{"compound": "Ag2Cu3CoSn2", "space_group": "#6", "system": "under 2 GPa", "method": "DFT-r2SCAN", "longest distance from Ag to its first shell of neighbours [Å]": 3.120, "change in volume [%]": -1.640}